First-principles data

Formula, System, Theory, Remark, Result
isolated neutral B–Tc atom pair, "head-on approach along the lowest potential curve found, at the stated c.m. energy", scalar-relativistic Hartree-Fock, not checked against measurements, apsis of the collision at 3 eV 1.404 Å; apsis of the collision at 10 eV 1.219 Å; apsis of the collision at 30 eV 1.026 Å; apsis of the collision at 100 eV 0.793 Å; apsis of the collision at 300 eV 0.581 Å; apsis of the collision at 1000 eV 0.3806 Å
isolated neutral Be–Pb atom pair, "head-on approach along the lowest potential curve found, at the stated c.m. energy", scalar-relativistic PBE0, not checked against measurements, apsis of the collision at 300 eV 0.622 Å; apsis of the collision at 1000 eV 0.4064 Å; apsis of the collision at 3000 eV 0.2597 Å
isolated neutral Co–Zn atom pair, "head-on approach along the lowest potential curve found, at the stated c.m. energy", scalar-relativistic PBE0, not checked against measurements, apsis of the collision at 1000 eV 0.533 Å; apsis of the collision at 3000 eV 0.3804 Å
isolated neutral F–Cd atom pair, "head-on approach along the lowest potential curve found, at the stated c.m. energy", scalar-relativistic PBE0, not checked against measurements, apsis of the collision at 1000 eV 0.4765 Å; apsis of the collision at 3000 eV 0.3103 Å
an isolated pair of neutral Co and Sb atoms, "lowest electronic state found, head-on collision, by centre-of-mass energy", scalar-relativistic MP2, not checked against measurements, apsis of the collision at 100 eV 1.098 Å
isolated neutral Sc–Y atom pair, "head-on approach along the lowest potential curve found, at the stated c.m. energy", scalar-relativistic CCSD(T), not checked against measurements, apsis of the collision at 1 eV 2.067 Å; apsis of the collision at 3 eV 1.875 Å; apsis of the collision at 10 eV 1.631 Å; apsis of the collision at 30 eV 1.364 Å; apsis of the collision at 100 eV 1.066 Å; apsis of the collision at 300 eV 0.815 Å
an isolated pair of neutral Mo and Tl atoms, "lowest electronic state found, head-on collision, by centre-of-mass energy", scalar-relativistic PBE0, "not checked against measurements; lacks spin-orbit coupling, which matters here", apsis of the collision at 1 eV 2.249 Å; apsis of the collision at 3 eV 2.082 Å; apsis of the collision at 10 eV 1.826 Å; apsis of the collision at 30 eV 1.557 Å; apsis of the collision at 100 eV 1.248 Å
an isolated pair of neutral Ti and Rb atoms, "lowest electronic state found, head-on collision, by centre-of-mass energy", scalar-relativistic Hartree-Fock, not checked against measurements, apsis of the collision at 3000 eV 0.3871 Å